Calculated properties

With harmonic transition-state theory on r2SCAN+rVV10//rev-vdW-DF2, we obtain for the reaction chd* → cyclo[CH2CHCHCHCHCH]* + H* on Ir(111) precovered with 1.9 (EtCp) per nm² (1.61 nm² cell, chd: 1,3-cyclohexadiene) (remark: the same calculation in rev-vdW-DF2 missed its lab check on clean surfaces' barriers; any barrier to entering the layer is left out; may be too fast, as any rise to the separated fragments isn't counted) a log10(reaction probability per collision from the gas) at 300 °C, site blocking by the layer ignored of 0.0. Calculations on the reaction Ru(CH2CHCHCH2)(PhEt)* → Ru(CH2CHCCH2)(PhEt)* + H* on Ru(10-15) precovered with 1.2 PhEt per nm² (1.69 nm² cell, PhEt: ethylbenzene) with harmonic transition-state theory on rev-vdW-DF2 (remark: this method missed its lab check on clean surfaces' barriers; may be too fast, as any rise to the separated fragments isn't counted) yield a log10(reaction probability per collision from the gas) at 300 °C, site blocking by the layer ignored of 0.0. With harmonic transition-state theory on rev-vdW-DF2, we obtain for the reaction N2H4* → NH2NH* + H* on Rh(211) precovered with 1.7 acac per nm² (1.78 nm² cell, acac: acetylacetonate) (remark: this method missed its lab check on clean surfaces' barriers; any barrier to entering the layer is left out) a log10(reaction probability per collision from the gas) at 300 °C, site blocking by the layer ignored of 0.0. Calculations on the reaction Mo(acac)3* → Mo(CH3C(O)CC(CH3)O)(acac)2* + H* on Mo(110) precovered with 4.6 CH3 per nm² (1.75 nm² cell, acac: acetylacetonate) with harmonic transition-state theory on r2SCAN+rVV10//rev-vdW-DF2 (remark: the same calculation in rev-vdW-DF2 missed its lab check on clean surfaces' barriers; any barrier to entering the layer is left out; may be too fast, as any rise to the separated fragments isn't counted) yield a log10(reaction probability per collision from the gas) at 300 °C, site blocking by the layer ignored of 0.0.